First-principles data

When palladium-site silicon in L12 TiPd3 (space group Pm-3m, #221) (on 1 of 24 sublattice sites) is calculated with r2SCAN meta-GGA, the substitution energy is 1.6 eV.